| Crystal | System | Theory | Height of W above the clean surface's top atoms [Å] | Displacement of W from the lattice site [Å] | Distance from W to the nearest Pt [Å] | Distance from W to the nearest Si [Å] | Bader charge of W [e] | Largest displacement of a host atom [Å] |
|---|---|---|---|---|---|---|---|---|
| one W atom replacing one Si atom 5.1 Å under the Si-terminated (011) face of PtSi | lattice parameters b < a < c | rev-vdW-DF2 | -4.94 | 0.44 | 2.53 | 2.56 | 0.97 | 0.59 |